Li2NaRbSe4 [P-6m2], (3,3) superlattice
functional: PBE+D3(BJ)
remark: doubtful: it includes the strain energy of another functional's geometry
formation energy from the elements: -0.7 eV atom⁻¹

Cu2YSiGe [I4mm]
functional: PBE
D_calc: 6.390 g/cm^3
⟨dNN⟩: 2.524 angstrom
a-axis lattice constant: 4.022 angstrom
c: 10.18 angstrom
Y–neighbour distance averaged over the 16 closest atoms: 3.166 angstrom

NiFe2Mn [Pmmm]
functional: MS2
net magnetization: 2.2 μ_B/atom

SnGeSeS [Pm], 3 + 3 superlattice
functional: PBE
D_calc: 5.122 g/cm^3
a-axis lattice constant: 7.012 angstrom
b lattice parameter: 4.029 angstrom
c: 20.82 angstrom
conventional unit-cell parameter β: 90.22 degrees
S–neighbour distance averaged over the 6 closest atoms: 2.884 angstrom

Au2Pd3 [Immm]
functional: MACE-MPA-0 (machine-learned potential)
formation energy from the elements: -0.1 eV atom⁻¹

TiSiN2O [Cc]
functional: PBEsol
calculated band gap: 2.5 eV

Mo2NbTaS8 [Pm], (1,1) superlattice
functional: GFN1-xTB (tight binding)
DOS within ~0.4 eV of EF: 0.577 states/eV per atom
isotropic shear modulus μ (Hill approximation): 25.74 GPa
Hill Young's modulus EH: 67.14 GPa
νH: 0.304

Ga3PAsSb [Cm]
functional: PBEsol
D_calc: 5.138 g/cm^3
⟨dNN⟩: 2.421 angstrom
a-axis lattice constant: 13.44 angstrom
b lattice parameter: 4.054 angstrom
c: 5.730 angstrom
conventional unit-cell parameter β: 115.2 degrees